| compound | space group | case | method | interatomic distance d_Be–O from the defect Be, averaged over 3 adjacent O atoms [Å] |
|---|---|---|---|---|
| beta-gallium(III) oxide | C2/m | complex formed by Ga-site Fe and Ga-site Be (FeGa–BeGa), charge +1, at a 4-fold site of Ga and a 6-fold site of Ga, C1 symmetry | HSE06 at r²SCAN's lattice | 1.580 |